First-principles data

Task: estimate the PET-MAD-S 1.6 (machine-learned potential) result for monoclinic CuAuAg4 [No. 12].
Answer: wavenumber of the lowest-lying optical phonon at the Brillouin zone centre (negative if imaginary) 65.86 cm⁻¹

Q: What does HSE give for trigonal MgPb2SSe2 [No. 164]?
A: The theoretical direct band gap is 1.150 eV.

Q: What does SOGGA give for Ta3B2 [P4/mbm]?
A: The average volume per atom is 12 Å3/atom.

Q: What does GGA-PBEsol give for monoclinic CaMgAg2 [No. 12]?
A: The average volume per atom is 22 Å3/atom.

Q: What does GGA-PBEsol give for monoclinic Bi2SO6 [No. 15]?
A: The reciprocal of the direction-averaged inverse hole effective mass is 1.278 m0, the arithmetic mean of the Voigt and Reuss shear moduli is 40.46 GPa, the aggregate Young's modulus Y (VRH) is 107.8 GPa, the VRH Poisson's ratio is 0.333 and the isotropic aggregate VP is 4.554 km/s.

Q: What does GGA-PBEsol give for trigonal InAl2N3 [No. 156] ([0001] axis strained uniaxially by +1%)?
A: The average volume per atom is 12 Å3/atom.

Q: What does N12 give for Rb2TaSCl5 [I4mm]?
A: The average ε∞ is 3.120, the long-wavelength index of refraction (isotropic average) is 1.766 and the signed birefringence (nε − nω) is 0.060.

Task: estimate the PET-OMAD-S (machine-learned potential) result for hexagonal ZrHf2B6 [No. 191] (remark: without LO-TO splitting).
Answer: top zone-centre optical mode 763 cm⁻¹

Task: estimate the r²SCAN+SOC result for orthorhombic ordered Ta0.25Nb0.75VAl [No. 25] ((001) plane strained biaxially by +1%).
Answer: density of electronic states g(E) within roughly 0.4 eV on either side of the Fermi level 0.826 states/eV per atom, strain energy Es 2.835 meV/atom and average of the two in-plane principal stresses (tension taken as positive) 2.965 GPa

Q: What does r²SCAN give for LaY2CuO6 [Pm]?
A: The mean La–neighbor distance (6 nearest neighbors) is 2.392 Å and the mean Y–neighbor distance (6 nearest neighbors) is 2.340 Å.

Task: estimate the HSE result for cubic Ba6SnS8 [No. 225] (remark: doubtful).
Answer: reciprocal of the direction-averaged inverse hole effective mass 0.833 m0

Task: estimate the DFT-LDA result for hexagonal diamond silicon [No. 194] (shear strain of +1.5% between the [1-100] and [0001] directions).
Answer: wavenumber of the lowest-lying optical phonon at the Brillouin zone centre (negative if imaginary) 93.92 cm⁻¹

Task: estimate the r²SCAN result for rhombohedral NaSc2BiO6 [No. 146] (under 8 GPa) (remark: without LO-TO splitting).
Answer: top zone-centre optical mode 692 cm⁻¹

Q: What does r²SCAN give for tetragonal ordered Ge0.75Sn0.25Te [No. 121] (constrained to the Cd3SnTe4 lattice)?
A: The density of electronic states g(E) within roughly 0.2 eV on either side of the Fermi level is 0.223 states/eV per atom.

Task: estimate the GGA-PBEsol result for SrAuZn2Ge [I4mm].
Answer: density of electronic states g(E) within roughly 0.2 eV on either side of the Fermi level 0.307 states/eV per atom, arithmetic mean of the Voigt and Reuss shear moduli 34.31 GPa, aggregate Young's modulus Y (VRH) 89.21 GPa, elastic constant C11 131.4 GPa, elastic constant C12 24.69 GPa and elastic constant C13 58.97 GPa

Task: estimate the r²SCAN result for Hf2IrRh [Fm-3m].
Answer: average volume per atom 17 Å3/atom

Q: What does GGA-PBEsol give for cubic Al5AgSe8 [No. 216]?
A: The signed birefringence (nε − nω) is 0.000.

Task: estimate the HSE result for tetragonal AuAg3 [No. 139] ((001) plane strained biaxially by -3%).
Answer: wavenumber of the lowest-lying optical phonon at the Brillouin zone centre (negative if imaginary) 84.90 cm⁻¹

Task: estimate the HSE result for hexagonal MoAlB4 [No. 191].
Answer: density of electronic states g(E) within roughly 0.2 eV on either side of the Fermi level 0.306 states/eV per atom

Task: estimate the GGA-PBEsol result for orthorhombic RbLi2Sb [No. 38].
Answer: E_f -0.5 eV/atom

Q: What does r²SCAN give for monoclinic Zr3ScAg4Ga4 [No. 12]?
A: The E_f is -0.4 eV/atom.

Task: estimate the GGA-PBEsol result for tetragonal CoAu3 [No. 123] (remark: not the ground state; without LO-TO splitting).
Answer: top zone-centre optical mode 214 cm⁻¹

Q: What does MACE-MPA-0 (machine-learned potential) give for orthorhombic LuCoC2 [No. 38]?
A: The average volume per atom is 12 Å3/atom.

Q: What does RPA@r²SCAN give for rhombohedral V2MoN3 [No. 155]?
A: The mixing energy relative to MoN and VN in the P-6m2 structure is -39.62 meV/atom.